DFT results

Na₂TeI₆ [No. 162], temperature: 300 by self-consistent phonons (a learned potential corrected by r2SCAN+rVV10, on DFT's structure as the potential relaxed it when warm) -> lowest static phonon frequency in the supercell at 300 K (SCPH, r2SCAN-corrected potential) 16 cm⁻¹, SCPH static frequency of the lowest cell-doubling phonon at 300 K with an r2SCAN-corrected MLIP 16 cm⁻¹, static frequency of the lowest Γ-point optical phonon at 300 K from SCPH with an r2SCAN-corrected potential 20 cm⁻¹, anharmonicity score σ^A at 300 K from SCPH using an r2SCAN-corrected MLIP 0.29, volume at 300 K from SCPH with an r2SCAN-corrected machine-learned potential 40.53 A^3/atom, vibrational free energy F_vib at T = 300 K (SCPH, r²SCAN-corrected ML potential) -76.5 meV/atom